Calculated properties

Within HISS, Ru$_{\mathrm{Zn}}$ in wurtzite OZn [P6$_3$mc] (spin magnetic moments of 4 and 5 μB in charge states +2 and +1, respectively, metastable in charge state +2) (remark: this method missed its lab check) is found to have a double donor level (+2/+1) above E$_v$ of 1.33 eV and a double donor level (+2/+1) below E$_c$ of 2.13 eV.
fcc Ir symmetric tilt Σ5 (210)/[001] GB with Pt solute (solute swapped for an Ir atom 1.8 Å from the plane of the boundary, one per 0.83 nm² of boundary area) was studied in r²SCAN (remark: this method missed its lab check), where its segregation energy from substitutional solution in bulk iridium (negative when the solute is bound) equals -0.22 eV.
The reaction Ga(SCH3)* + F* + CH3SH(g) → Ga(SCH3)2* + HF(g) at a top Ga atom (originally bonded to 5 F) on fivefold-coordinated site on GaF$_3$(01$\bar{1}$2) (A = 2.01 nm² per surface cell) was studied in r²SCAN+rVV10 (remark: not checked against measurements; a state may be metastable), where its energy change on ligand uptake equals -0.05 eV.
Within GGA-PBEsol, randomly placed Al vacancies in PtAl2 [Fm-3m] (5.8 per 100 lattice sites, or 9% of the Al sites) (remark: the lattice partly rebuilt itself on relaxing; a cell changed shape, which a film might not allow) is found to have an RMS atomic displacement from lattice sites of 0.40 Å and an ε₁,max over all cells, relative to the perfect crystal at equal volume, ±2 points of 7.0 %.
Within rev-vdW-DF2, the reaction HCOOH* → HCO* + OH* on Mo(110) precovered with 1.1 PhMe per nm² (1.75 nm² cell) (remark: this method missed its lab check on clean surfaces' barriers) is found to have an activation barrier relative to the adsorbed reactant of 0.32 eV and a reverse activation energy relative to the separately adsorbed products of 1.78 eV.
Within transition-state theory on rev-vdW-DF2//r²SCAN+rVV10, the ligand transfer F* + SiBr4 → Br* + SiFBr3, which hands Br to a top Sc atom (originally bonded to 5 F) on fivefold-coordinated site on ScF$_3$(100) (A = 1.62 nm² per surface cell) (remark: r2SCAN+rVV10 missed its lab check on barriers) is found to have a base-10 logarithm of the forward rate per unoccupied site in s⁻¹, from the gas at 1 Torr, 150 °C of 2.5, a base-10 logarithm of the forward rate per unoccupied site in s⁻¹, from the gas at 1 Torr, 250 °C of 2.0, a base-10 logarithm of the forward rate per unoccupied site in s⁻¹, from the gas at 1 Torr, 350 °C of 1.7, a log10 of the rate coefficient in s⁻¹ for crossing the activation barrier from the adsorbed state, 150 °C of 8.9, a log10 of the rate coefficient in s⁻¹ for crossing the activation barrier from the adsorbed state, 250 °C of 9.5 and a log10 of the rate coefficient in s⁻¹ for crossing the activation barrier from the adsorbed state, 350 °C of 9.9.
the reactant complex of the gas-phase reaction MoO2(acac)2 + SiH3NHSiH3 → MoO2(N(SiH3)2)(acac) + Hacac (singlet; second reactant: a molecular model of an imide bridge; surface modeled: silicon nitride; Hacac: acetylacetone (enol), acac: acetylacetonate) was studied in ωB97M-V//ωB97X-D3(BJ) (remark: not checked against measurements), where its H(298 K) − ΣH(free reactants, 298 K) equals -37.3 kJ mol⁻¹.
An In atom (bonded to 5 O at 2.01 to 2.43 Å) in non-crystalline In–Ga–Zn oxide with [In]:[Ga]:[Zn] = 2:3:1 (pristine, quenched model 6) was studied in HSE06 on r²SCAN geometries (remark: such values missed their lab check, which had only other elements; a learned potential made the glass; the sign means little, as η is near 1), where its indium-115 quadrupolar coupling C_Q equals -440 MHz.
Os$_{\mathrm{Zr}}$ in monoclinic O$_2$Zr (in the q = -2 charge state) was studied in r²SCAN (remark: such values missed their lab check), where its O 1s XPS binding energy shift from the pristine host (initial-state approximation, one atom 2.9 Å away from the defect center) equals -0.90 eV, its O 1s XPS binding energy shift from the pristine host (initial-state approximation, one atom 3.4 Å away from the defect center) equals -0.29 eV, its O 1s XPS binding energy shift from the pristine host (initial-state approximation, one atom 3.7 Å away from the defect center) equals -0.30 eV, its O 1s XPS binding energy shift from the pristine host (initial-state approximation, one atom 4.3 Å away from the defect center) equals -0.48 eV and its O 1s XPS binding energy shift from the pristine host (initial-state approximation, one atom 4.6 Å away from the defect center) equals -0.46 eV.
An O atom (bonded to 1 In and 3 Zn; 3.19 Å from the defect) at an O vacancy (charge 0; the missing O was bonded to 2 In and 2 Zn; nearest metals Zn at 1.7 Å, In at 1.9 Å, In at 2.3 Å, Zn at 2.3 Å and Zn at 2.9 Å) in a-In-Zn-O (cation ratio In:Zn = 1:5) was studied in r²SCAN (remark: such values missed their lab check; a learned potential made the glass; it may ionize in a larger cell), where its ¹⁷O quadrupole coupling C_Q (eQV_zz/h) equals -2.21 MHz and its asymmetry η$_Q$ of the quadrupole coupling tensor equals 0.78.
a Bi adatom on Rh(110) was studied in transition-state theory on r²SCAN+rVV10 with PBEsol's prefactor (remark: this method missed its lab check on barriers; the slab's magnetism may be an artefact; the prefactor is assumed, and may be tenfold off), where its surface exchange rate per path for the adatom at 25 °C equals 9.7e-08 s⁻¹, its surface exchange rate per path for the adatom at 100 °C equals 0.00067 s⁻¹, its surface exchange rate per path for the adatom at 250 °C equals 16 s⁻¹ and its surface exchange rate per path for the adatom at 400 °C equals 4200 s⁻¹.
the reaction of SnCl$_2$ with HI to form SnClI and HCl in the gas phase was studied in r²SCAN-D4//ωB97X-D3(BJ), where its ΔH of reaction at 298 K equals -13.3 kJ mol⁻¹.
diffusion of the pair of substitutional Mn and a vacancy on Al sites along the (211) twin boundary in θ-CuAl2 was studied in GGA-PBEsol (remark: not checked against measurements; may depend on the cell's width; a lower path may exist), where its E$_m$ along [01$\bar{1}$] equals 0.85 eV, its activation energy for in-plane migration normal to [01$\bar{1}$] equals 0.85 eV, its lowest-direction migration energy relative to bulk equals 0.08 eV and its migration barrier in the easiest direction minus the bulk's, plus the segregation energy equals -0.60 eV.
Within GGA-PBEsol, layered hexagonal (held flat) AlN with Mg on 16.7% of the cation sites and Zr on 16.7% of the cation sites (clamped to the wurtzite phase's (0001) plane at +2% biaxial strain, one quasi-random Al32Mg8Zr8N48 cell) (remark: not checked against measurements) is found to have a unit-cell dimension a of 3.316 Å and a unit-cell parameter c of 4.429 Å.
Within TASK, an In vacancy near the interface of pseudomorphic In0.5Ga0.5As on InP(001) (5.1 Å into the In0.5Ga0.5As from interface 1, at a site bonded to 4 As) (remark: one site in one model; one charge is only metastable; the defect moves or rebonds away from this site; the same calculation in HSE06 missed its lab check) is found to have a 0/-1 trap level above the In$_{0.5}$Ga$_{0.5}$As valence band edge of -0.14 eV.
A surface Cl atom (bonded to Si, and to Hf of the adsorbate; 0.9 Å below the adsorbate-free surface's top heavy atom) beside intact adsorbed Hf(NMe2)4 on Si0.5Ge0.5(100)-(2×1), with one Cl on each dimer atom (coverage 0.82 per nm²) was studied in r²SCAN ΔSCF on r²SCAN+rVV10 geometries (remark: its lab check passed, but had no case like this; one random arrangement of the alloy; at best metastable, as a reacted form is lower), where its Cl 2p3/2 BE (vs. E$_{vac}$ of the adsorbate-free surface, one-point calibration to experiment) equals 204.33 eV.
Mo(NH)I* dissociation to MoI* + NH* on β-Mo$_2$N(001) (Mo/N termination) was studied in harmonic transition-state theory on RPBE//rev-vdW-DF2 (remark: the program warned about an electronic state; a lower path, on which other bonds change too, may exist), where its log10 k$_{fwd}$ (s⁻¹) at 200 °C equals -4.0, its log10 k$_{fwd}$ (s⁻¹) at 300 °C equals -1.1 and its log10 k$_{fwd}$ (s⁻¹) at 400 °C equals 0.9.
Within HSE06 ΔSCF on r²SCAN geometries, the O atom (of those within 4 Å) whose 1s level changes most at interstitial H (charge -1) in non-crystalline In–Ga–Zn oxide with [In]:[Ga]:[Zn] = 1:2:1 (remark: not checked against measurements; a learned potential made the glass; most sites include a lasting rearrangement of the glass; most sites probably have a lower form) is found to have a site-to-site variation (1σ) in the O 1s core-level shift across 31 sites of 0.46 eV.
an additional Cl atom in a-Ta$_{50}$Si$_{20}$N$_{30}$ (mean across simulation boxes, uncorrected for zero-point motion) was studied in r²SCAN (remark: not checked against measurements; a site's energy may be too low, if the glass itself settled; a most stable site has a host atom moved to another place, and a lower one may have been missed; the glass itself settled at a site, which makes this unsure; a learned potential made the glass), where its ΔE$_{sol}$ per atom from Cl$_2$(g) at the lowest-energy site equals -0.18 eV.
the metathesis reaction SiHCl(CH$_3$)$_2$ + SiH$_4$ → SiH$_2$ClCH$_3$ + SiH$_3$CH$_3$ in the gas phase was studied in r²SCAN-D4//ωB97X-D3(BJ) (remark: not checked against measurements), where its H(TS) − H(separated reactants) at 298 K on the singlet (S = 0) surface equals 261.2 kJ mol⁻¹.
Within optB88-vdW on rev-vdW-DF2 geometries, an ordered monolayer of the carboxylic acid C3H6O2 (R-COOH → RCOO* + ½ H2, R = ethyl) on bare RuAl(110) surface (remark: this kind of calculation missed its lab check; r2SCAN+rVV10's magnetism here may be an artefact) is found to have a packing density with the lowest energy per molecule among 3.19, 3.99 and 5.32 of 5.32 molecules/nm².
the wet-etch step in which H$_3$PO$_4$ in water breaks the Si-N bond of the SiCN cluster model SiF$_3$-NHSi(CH$_3$)$_3$ (1 M etchant, 3 more waters treated explicitly, associative channel) was studied in ωB97M-V/C-PCM//B3LYP-D4 (remark: this method missed its lab check), where its Gibbs free energy of the fourth intermediate (adduct) relative to the separated reactants at 25 °C equals -28.4 kJ mol⁻¹ and its Gibbs free energy of the product complex relative to the separated reactants at 25 °C equals -61.1 kJ mol⁻¹.
Within ωB97M-V//r²SCAN+rVV10, the ligand transfer F* + HCOOH → HCOO* + HF, which hands HCOO to a top Zn atom (originally bonded to 5 F) on ZnF2(110) (1.65 nm² cell) (remark: r2SCAN+rVV10 missed its lab check on barriers; the product has a lower form) is found to have an E$_a$,overall (largest rise from any state to a later one, incl. desorption) of 1.18 eV.
The reaction O-InCl2* + H2O → O-InCl(OH)* + HCl (co-reactant's ligand exchange; following O-H* + InCl3 → O-InCl2* + HCl; the grafted In is bonded to one O and one OH of the surface) on hydroxylated bixbyite In$_2$O$_3$(111) with 3.4 bridging OH/nm² (lateral cell area of 1.78 nm²) was studied in r²SCAN+rVV10 (remark: the saddle may be that of another motion), where its d(H–Cl) at the TS (bond formed) equals 1.29 Å, its d(In–O) at the TS (bond formed) equals 2.04 Å, its TS bond length of the O–H bond that is cleaved equals 2.57 Å, its TS bond length of the In–Cl bond that is cleaved equals 4.20 Å and its lower bound on the size of the imaginary frequency along the reaction coordinate at the TS equals 292 1/cm.
Within r²SCAN, an In atom (bonded to 5 O; 2.57 Å from the defect) at interstitial H (charge +1; as a hydroxyl; nearest metals Zn at 2.4 Å, In at 2.6 Å, In at 2.8 Å, In at 2.9 Å and In at 3.0 Å) in a-In-Zn-O (cation ratio In:Zn = 2:1) (remark: not checked against measurements; a learned potential made the glass; the structure isn't a minimum in HSE06; without the cell's charged background, about 0.2 eV higher per unit of positive charge; with the core hole its sign may differ) is found to have an initial-state In 1s core-level binding energy shift relative to the In average in the defect-free film of 0.22 eV and an In 1s binding energy shift in the initial-state approximation, relative to the same atom without the defect of 0.30 eV.
An O atom (bonded to 1 In, 1 Ga and 2 Zn; 3.93 Å from the defect) at interstitial H (charge +1; as a hydroxyl; nearest metals In at 2.5 Å, In at 2.6 Å, Ga at 2.9 Å, In at 3.2 Å and In at 3.5 Å) in low-density a-InGaZnO$_4$ (ρ = 5.53 g/cm³) was studied in LAK on r²SCAN geometries (remark: such values missed their lab check; a learned potential made the glass), where its ¹⁷O quadrupole coupling C_Q (eQV_zz/h) equals 2.35 MHz.
A gold atom occupying a nitrogen lattice site in Ta4N5 [I4/m, No. 87] (most favorable crystallographically distinct site) was studied in RPBE on r²SCAN geometries (remark: not checked against measurements), where its dissolution energy of Au with bulk Au and N$_2$ as reference states equals 4.66 eV.
perovskite SrTiO3 with 1 Ca for Sr and 1 Zr for Ti in 8 formula units (one quasi-random cell, stress-free, space group P1, pseudocubic axes a ≤ b ≤ c) was studied in PBEsol on r²SCAN+rVV10 geometries (remark: not checked against measurements), where its site-averaged aa component of the Sr Born effective charge tensor equals 2.53 e, its mean Born effective charge Z*$_{bb}$ of Sr equals 2.53 e, its average Born effective charge of Sr along the c axis equals 2.56 e, its site-averaged aa component of the Ca Born effective charge tensor equals 2.55 e, its mean Born effective charge Z*$_{bb}$ of Ca equals 2.66 e and its average Born effective charge of Ca along the c axis equals 2.37 e.
Within r²SCAN on r²SCAN+rVV10 geometries, a surface Pt atom (bonded to 2 H and 9 Pt; 0.1 Å above the adsorbate-free surface's top heavy atom; one of 2 alike) beside reacted SiH3(NiPr2) (split into C6H14NSi (on Pt) and 3 × H (on Pt)) on uncovered (111) face of platinum (θ = 0.94 nm⁻²) (remark: other products may be lower) is found to have a ground-state q$_{Bader}$(Pt) of -0.02 e and a Q$_{Bader}$ of Pt (final state, incl. core-hole charge) of 0.06 e.
Within DD-r²SCAN + one-dimensional multiphonon theory with HSE06 coupling, Pd$_{\mathrm{Mg}}$ in rock-salt MgO (overall spin moment 0 μB when the defect charge is +2, 1 μB when it is +1) (remark: the carrier changes its orbital on the way; other routes probably dominate; such values missed their lab check badly, and real capture can be far faster) is found to have a direct non-radiative multiphonon capture cross-section for holes at 300 K, defect initially in charge state +1 of 3.4e-24 cm².
2H-MoS2 (P63/mmc) with Fe on 4.17% of the Mo sites (7.7×10²⁰ cm⁻³) (bulk layered crystal, periodic array of neutral dopants, at the undoped r2SCAN+rVV10 lattice, site symmetry mm2, no spin-orbit coupling) was studied in r²SCAN on r²SCAN+rVV10 geometries (remark: not checked against measurements; another form is close in energy, and other methods may prefer it; other states lie between the host-like edges), where its calculated shift in bandgap energy from the undoped to the doped crystal (host-like band edges) equals 0.005 eV.
A surface Ga atom (bonded to 2 As, and to 2 F of the adsorbate; 0.2 Å below the adsorbate-free surface's top heavy atom) beside reacted ClF3 (split into Cl (on As and In), F (on Ga), F (on In) and F (on Ga and In)) on bare In$_{0.5}$Ga$_{0.5}$As(110) surface (θ = 0.69 nm⁻²) was studied in HSE06 ΔSCF on r²SCAN+rVV10 geometries (remark: its lab check passed, but had no case like this; the alloy is an ordered stand-in; its calibration, in a metal, may not carry over; other products may be lower), where its Ga 2p3/2 BE (vs. E$_{vac}$ of the adsorbate-free surface, one-point calibration to experiment) equals 1121.90 eV.